Calculated properties

RuZn₇ (#225), +2% strain along the [001] axis, no transverse cell relaxation by DFT-PBEsol (remark: doubtful) => strain energy per atom 2.770 meV per atom
ZnAl₂SnN₄ (#6), -1% (001) biaxial strain by DFT-r2SCAN => strain energy per atom 2.846 meV per atom, mean in-plane stress σ∥ (positive = tensile) -3.693 GPa
C4H6AuF6N2P (Pa-3), -2% uniaxial strain along [110] by rVV10 (remark: doubtful: the cell may not be fully relaxed) => strain energy per atom 0.176 meV per atom
Sr2AlNbO6 (Fm-3m), +2.25% biaxial strain in the (111) plane, other dimensions held by r²SCAN+rVV10 => strain energy per atom 16.28 meV per atom, mean in-plane stress σ∥ (positive = tensile) 9.412 GPa
Ti₃AlN (#221), +3% (111) biaxial strain by DFT-r2SCAN (remark: doubtful) => strain energy per atom 15.82 meV per atom
vysotskite (PdS), +1.2% axial strain in the [100] direction by BEEF-vdW => strain energy per atom 0.684 meV per atom, σ_uniaxial (tensile > 0) 1.077 GPa
TiPdNiAl (P-6m2), -1% biaxial strain in the (10-10) plane by DFT-r2SCAN => strain energy per atom 2.715 meV per atom, mean in-plane stress σ∥ (positive = tensile) -2.886 GPa
CrFe5Al2 (I4/mmm), +2.4% uniaxial strain along [001] by DFT-PBEsol => strain energy per atom 2.982 meV per atom, σ_uniaxial (tensile > 0) 3.582 GPa
SrLaZn₂Si₂ (#164), biaxially strained by +2.25% in the (0001) plane, cell otherwise fixed by SevenNet-l3i5 (machine-learned potential) => strain energy per atom 10.97 meV per atom, mean in-plane stress σ∥ (positive = tensile) 3.138 GPa
Pt₉AuSn₂ (#123), +2% (001) biaxial strain by PET-OMat-S (machine-learned potential) => strain energy per atom 4.724 meV per atom, mean in-plane stress σ∥ (positive = tensile) 2.159 GPa
B-Ta2O5 (C2/c), +1% biaxial strain in the (100) plane by CHGNet 0.3.0 (machine-learned potential) => strain energy per atom 1.530 meV per atom, mean in-plane stress σ∥ (positive = tensile) 2.011 GPa
NaCdI₃ (#148), biaxially strained by +2% in the (0001) plane, cell otherwise fixed by PET-OMat-S (machine-learned potential) => strain energy per atom 3.621 meV per atom, mean in-plane stress σ∥ (positive = tensile) 0.735 GPa
Sc₆AsP₂Sb₃ (#12), -0.5% (010) biaxial strain by SevenNet-l3i5 (machine-learned potential) => strain energy per atom 0.403 meV per atom, mean in-plane stress σ∥ (positive = tensile) -0.579 GPa
Pd2CuSn4 (R-3m), +3% biaxial strain in the (11-20) plane by PET-MAD-S 1.6 (machine-learned potential) => strain energy per atom 9.694 meV per atom, mean in-plane stress σ∥ (positive = tensile) 2.430 GPa
SrZrO₃ (#63), [100]–[001] shear strain: +3.6% by DFT-r2SCAN => strain energy per atom 4.968 meV per atom, shear stress component 3.147 GPa
SnTe₂ (#186), -3% (0001) biaxial strain by r²SCAN+rVV10 (remark: doubtful) => strain energy per atom 11.55 meV per atom
In₄Te₂SeS (#160), +2.25% (0001) biaxial strain by r²SCAN+D3(BJ) => strain energy per atom 6.781 meV per atom, mean in-plane stress σ∥ (positive = tensile) 1.468 GPa
Ge₃Si₃N₈ (#146), -0.75% (0001) biaxial strain by DFT-PBEsol => strain energy per atom 1.941 meV per atom, mean in-plane stress σ∥ (positive = tensile) -3.909 GPa
LaYAg₃Zn (#8), +1% (100) biaxial strain by SevenNet-l3i5 (machine-learned potential) => strain energy per atom 0.868 meV per atom, mean in-plane stress σ∥ (positive = tensile) 0.584 GPa
In₃AlNAs₃ (#156), -1.2% (0001) biaxial strain by TM => strain energy per atom 3.023 meV per atom, mean in-plane stress σ∥ (positive = tensile) -1.638 GPa
SiPd2 (I4/mmm), +1.12% shear strain between [100] and [001] by PET-OMat-S (machine-learned potential) => strain energy per atom 0.313 meV per atom, shear stress component 0.610 GPa
MgHg2S3 (Cc), +2.4% uniaxial strain along [010] by MACE-MPA-0 (machine-learned potential) => strain energy per atom 2.159 meV per atom, σ_uniaxial (tensile > 0) 1.124 GPa
MgTi₂TaO₆ (#146), biaxially strained by +1.6% in the (0001) plane, cell otherwise fixed by DFT-r2SCAN => strain energy per atom 7.260 meV per atom, mean in-plane stress σ∥ (positive = tensile) 7.058 GPa
SrHg₂InBi (#12), +2% (010) biaxial strain by DFT-r2SCAN (remark: doubtful) => strain energy per atom 3.279 meV per atom
Co8Fe4AlSi3 (Pm-3m), -1.5% biaxial strain in the (001) plane by PET-OMat-S (machine-learned potential) => strain energy per atom 2.700 meV per atom, mean in-plane stress σ∥ (positive = tensile) -2.409 GPa
tetragonal CsO₂ (#139), -1.2% (001) biaxial strain by PET-OMat-S (machine-learned potential) => strain energy per atom 1.042 meV per atom, mean in-plane stress σ∥ (positive = tensile) -0.582 GPa
CSi₅ (#155), -0.5% (0001) biaxial strain by N12 => strain energy per atom 0.749 meV per atom, mean in-plane stress σ∥ (positive = tensile) -1.438 GPa
BaAg₂SiSe₂Te₂ (#42), +2% axial strain in the [001] direction by SOGGA => strain energy per atom 0.747 meV per atom, σ_uniaxial (tensile > 0) 0.458 GPa
Ga6P2AsSb3 (P3m1), +1% biaxial strain in the (0001) plane by MS-B86bl => strain energy per atom 2.431 meV per atom, mean in-plane stress σ∥ (positive = tensile) 1.493 GPa
MgAl₂O₄ spinel, -0.5% (110) biaxial strain by DFT-PBEsol => strain energy per atom 0.688 meV per atom, mean in-plane stress σ∥ (positive = tensile) -1.986 GPa
Sn₅SSe₃Te (#107), -1% axial strain in the [001] direction by SOGGA11 => strain energy per atom 1.724 meV per atom, σ_uniaxial (tensile > 0) -1.843 GPa
SrCu (#166), biaxially strained by +1.5% in the (0001) plane, cell otherwise fixed by PET-OMat-S (machine-learned potential) => strain energy per atom 3.080 meV per atom, mean in-plane stress σ∥ (positive = tensile) 1.011 GPa